* Si₂=N• dangling bond with added F near the polar-face Si3N4/GaN interface, 2.7 Å from the Ga-face GaN (0001) interface (interface 1) into the amorphous Si3N4: r2SCAN (remark: one site in one model; the site was built around H, so may be tight; a lower structure may be missing; the passivant doesn't stay bonded at the defect; the defect moves or rebonds away from this site; not checked against measurements) reaction energy ΔE of passivation by atom exchange with F2 molecules, for a Fermi level in the middle of the GaN band gap (ΔE < 0 if exothermic) -1.64 eV, passivation energy E_pass (HF in, 1/2 H2 out, negative = exothermic) at midgap Fermi level of GaN 1.17 eV
* V_O + 2F defect close to the Si4O5N2/Si(001) interface, 1.5 Å into the a-Si4O5N2 from interface 1: HISS (remark: one site in one model; not checked against measurements) energy of passivation with F2 molecules as the source or sink of atoms (EF midway between the Si VBM and CBM, negative if exothermic) -8.91 eV, passivation reaction energy (negative if exothermic) from 2 HF, releasing H2 (Fermi level at mid-gap of Si) -2.83 eV
* V_O–F complex near the Al2O3/cation-terminated In0.5Ga0.5As(001) interface, d = 0.1 Å into In0.5Ga0.5As, measured from interface 1 (Al2O3 on the upper, cation-terminated (001) face of In0.5Ga0.5As): HISS (remark: one site in one model; includes a wider rearrangement of the stack; not checked against measurements) reaction energy ΔE of passivation by atom exchange with F2 molecules, for a Fermi level in the middle of the In0.5Ga0.5As band gap (ΔE < 0 if exothermic) -4.14 eV, passivation energy E_pass (HF in, 1/2 H2 out, negative = exothermic) at midgap Fermi level of In0.5Ga0.5As -1.10 eV
* V_O+F near the SiO2/Si0.5Ge0.5(001) interface, with the Si0.5Ge0.5 strained to Si, distance from interface 1 into the Si0.5Ge0.5: 0.3 Å: HSE06 (remark: one site in one model; not checked against measurements) reaction energy ΔE of passivation by atom exchange with F2 molecules, for a Fermi level in the middle of the Si0.5Ge0.5 band gap (ΔE < 0 if exothermic) -3.53 eV, passivation energy E_pass (HF in, 1/2 H2 out, negative = exothermic) at midgap Fermi level of Si0.5Ge0.5 -0.63 eV